According to r²SCAN, Y2RuRh3Si4 (P-4m2) has an absorption of a small sphere in water (400 to 700 nm) of 21 μm²/μm³ and an absorption of a small sphere in water (700 to 1350 nm) of 5.7 μm²/μm³.

According to r²SCAN, YPd$_{2}$ (Cmcm) has an absorption of a small sphere in water (400 to 700 nm) of 16 μm²/μm³ and an absorption of a small sphere in water (700 to 1350 nm) of 7.3 μm²/μm³.

According to r²SCAN, BaNi3Si2 (P63/mmc) has an absorption of a small sphere in water (400 to 700 nm) of 26 μm²/μm³ and an absorption of a small sphere in water (700 to 1350 nm) of 6.1 μm²/μm³.

According to r²SCAN, Sc$_{2}$Pd$_{3}$Al (P$\bar{3}$m1) has an absorption of a small sphere in water (400 to 700 nm) of 29 μm²/μm³ and an absorption of a small sphere in water (700 to 1350 nm) of 5.1 μm²/μm³.

According to r²SCAN, TiGe2 (Cmcm) has an absorption of a small sphere in water (400 to 700 nm) of 8.5 μm²/μm³ and an absorption of a small sphere in water (700 to 1350 nm) of 3.4 μm²/μm³.

According to r²SCAN, MgHf$_{4}$N$_{5}$ (I4/m) has an absorption of a small sphere in water (400 to 700 nm) of 53 μm²/μm³ and an absorption of a small sphere in water (700 to 1350 nm) of 3.8 μm²/μm³.

According to r²SCAN, Heusler Ni$_{2}$ZrGa (Fm$\bar{3}$m) has an absorption of a small sphere in water (400 to 700 nm) of 12 μm²/μm³ and an absorption of a small sphere in water (700 to 1350 nm) of 8.2 μm²/μm³.

At the r²SCAN level, V4Ru5Si (P4/mmm) shows an absorption of a small sphere in water (400 to 700 nm) of 7.2 μm²/μm³ and an absorption of a small sphere in water (700 to 1350 nm) of 4.0 μm²/μm³.